DFT results

[rev-vdW-DF2//r2SCAN+rVV10] MeSH adsorbed on bare monoclinic HfO2(-111), coverage 0.76 per nm², reacted: split into CH3S (on Hf) and H (on O), 1 S-H bond opened (remark: not checked against measurements; other products may be lower): reactive adsorption energy relative to the gas-phase molecule (negative = exothermic) = -1.37 eV